Simulation summary

BaCd₂ (space group P6/mmm) by PET-OMat-S (machine-learned potential) (remark: doubtful: it relaxed to a cell whose proportions differ from the given one's by over 8%) → volume 34.6 Å³/atom
Si₄C₃Ge (space group P-43m), at 3 GPa by MS1 → volume 12.5 Å³/atom
TiRhPdCu (space group Pmmm), on the lattice of ZrRhPdCu by GGA-PBEsol → mean distance to the nearest neighbour 2.677 Å, mean distance from the Ti site to its 12 nearest neighbours 2.760 Å
CuAgB₂S₄ (space group I-4), +1.2% biaxial strain in the (100) plane by r²SCAN → volume 15.3 Å³/atom
TiSn₂S₅Se (space group P3m1) by MACE-MPA-0+D3(BJ) (machine-learned potential) → elastic constant C44 10.55 GPa, Poisson's ratio (Hill average) 0.245
AgBiOSe (space group P4/nmm), +3% biaxial strain in the (110) plane by SevenNet-l3i5+D3(BJ) (machine-learned potential) → energy relative to the unstrained cell 13.03 meV/atom, mean in-plane stress, positive in tension 3.630 GPa
sodium hydride (space group P6₃/mmc) by r²SCAN → lowest optical phonon at the zone centre (negative if imaginary) 115.0 cm⁻¹, mean electronic relative permittivity 2.885, long-wavelength refractive index (mean over directions) 1.699, birefringence (extraordinary less ordinary index) -0.020; vs experimental value: NaH (Fm-3m): refractive index 1.47 (at 589 nm, 298 K)
Ag₃CuCl₄ (space group I-42m), +3.6% biaxial strain in the (100) plane by GFN1-xTB (tight binding) → volume 25.8 Å³/atom
MgLaAl₂ (space group P4/mmm) by HSE → theoretical band gap 0.00 eV
Ti₂Ag (space group I4/mmm), -1.5% uniaxial strain along [001], other dimensions held by GGA-PBEsol (remark: without LO-TO splitting) → top optical phonon 305 cm-1
Ti₆Al₂As (space group P-62m), on the lattice of Ti6Ga2As by r²SCAN → density of states within about 0.2 eV of the Fermi level 0.804 states/eV per atom
calcium indium sulfide (space group Cccm) by DD-RSH-CAM → theoretical band gap 3.54 eV; vs experimental value: CaIn2S4 (Fd-3m): optical gap 2.03 eV (powder, direct, hydrothermal microspheres, UV-Vis DRS Tauc plot)